According to LAK on r2SCAN geometries, an O atom (neighbours Ga at 1.93 Å (which has 5 O), Ga at 2.09 Å (5 O), In at 2.14 Å (5 O); H at 1.77 Å; 1.78 Å from the defect) at an O vacancy holding one H (charge 0; as H on metal; the missing O was bonded to 1 In, 1 Ga and 1 Zn; nearest metals Ga at 1.6 Å, In at 1.8 Å, Ga at 2.6 Å, Ga at 3.5 Å and Ga at 3.6 Å) in amorphous InGaZnO<sub>4</sub> (remark: a learned potential made the glass; the structure isn't a minimum in HSE06; this form is never the stable one in HSE06) has an atomic s spin population ρ<sub>s</sub> in the PAW sphere of 0.004 electrons and a p-orbital spin population in the atom's PAW sphere of 0.054 electrons.